Calculated properties

Task: estimate the HSE result for a Si dangling bond (backed by three Si, a model of the Pb1 centre) with added H near the interface of SiO₂ layer on Si(001) (z = 0.7 Å into Si, with z = 0 at interface 2) (remark: one site in one model; a lower structure may be missing; this method missed its lab check).
Answer: defect binding energy (positive if binding is favorable) relative to H_i placed 7.1 Å inside the Si, with the Fermi energy at the VBM of Si 2.08 eV, energy released on capture of an interstitial H atom from 7.1 Å inside the Si with the Fermi level midway between the VBM and CBM of Si 2.64 eV and H binding energy referenced to an interstitial site 7.1 Å inside the Si (Fermi energy at the CBM of Si, positive if favorable) 2.36 eV